DFT results

Within DFT (r2SCAN), monoclinic Ga2InAlN2As2 [Pm] (biaxial ε_∥ = +4.5%, (001) plane) (remark: without LO-TO splitting) is found to have a highest zone-center phonon frequency of 535 cm-1.